First-principles data

Crystal & System & Theory & net charge of the reacting Ni atom from Bader analysis of the transition state [e] & net charge of the reacting C atom from Bader analysis of the transition state [e] \\
\hline
bare Co(0001) facet & reaction Ni(CO)4 → Ni(CO)3* + CO* (dissociative adsorption), 0.84 nm² cell & r2SCAN+rVV10 & 0.45 & 0.76 \\